First-principles data

We ran r2SCAN on (V_O + H) near the interface of amorphous SiO2 with overlying orthorhombic Hf0.5Zr0.5O2(100) (orthorhombic Hf0.5Zr0.5O2 side, distance to interface 1 = 1.8 Å) (remark: one site in one model; a metastable level in HSE06; the passivant doesn't stay bonded at the defect; a nearby site is lower; a lower state of another sort isn't counted; includes a wider rearrangement of the stack; its depth differs with its charge; the same calculation in HSE06 missed its lab check) and found that its thermodynamic transition level (+3/+2) with respect to the valence band maximum of orthorhombic Hf0.5Zr0.5O2 is 3.63 eV.
When an O vacancy in the interfacial region of orthorhombic Hf0.5Zr0.5O2(100) on amorphous Al2O3 (site in the amorphous Al2O3 film, 0.1 Å off interface 2, bonds to 2 aluminum, 1 hafnium and 1 zirconium) is calculated with r2SCAN (remark: one site in one model; one charge is only metastable; the glass itself may hold the carrier; a broken-symmetry spin state; the same calculation in HSE06 missed its lab check), the thermodynamic transition level (-1/-2) with respect to the valence band maximum of orthorhombic Hf0.5Zr0.5O2 is 4.47 eV.